Calculated properties

- Ag2InSbSe4 (No. 42): DFT (r2SCAN) calculated bandgap energy 0.42 eV
- ordered Cd0.5Mg0.5S (No. 122): hybrid DFT (HSE06) ρ_calc 3.472 g/cc, average nearest-neighbor distance 2.474 angstrom, lattice parameter a 5.766 angstrom, c-axis length 11.56 angstrom, avg. NN distance at the Cd site (4 neighbors) 2.551 angstrom
- Ba2CoAgN2 (No. 47): DFT (r2SCAN) total magnetic moment per atom 0.00 μ_B/atom
- Ti2ZrMoS8 (No. 10), -2.25% uniaxial strain along [100], other dimensions held: hybrid DFT (HSE06) total magnetic moment per atom 0.17 μ_B/atom